Compound & Symmetry & Functional & Result \\
\hline
VK$_2$SeS$_2$ & P$\bar{1}$ & r2SCAN+rVV10 & K 3p PDOS per atom integrated over occupied states 6.0; K 3p-band center vs. VBM (occupied states) -13.93 eV; V 3d PDOS per atom integrated over occupied states 3.8; V 3d-band center vs. VBM (occupied states) -2.58 eV; Se 4p PDOS per atom integrated over occupied states 4.8; Se 4p-band center vs. VBM (occupied states) -2.19 eV \\
C5H9Br4FeN2 & P21 & r2SCAN+rVV10 & effective mass of electrons 27.00 mₑ \\
intermetallic HfNiCuZn & F$\bar{4}$3m & r²SCAN & 450 nm reflectance 31 %; 550 nm reflectance 52 %; 633 nm reflectance 52 %; 650 nm reflectance 51 % \\
Rb5 Te5 U1 & C2/m & r2SCAN+rVV10 & effective electron mass in the b direction 0.82 mₑ \\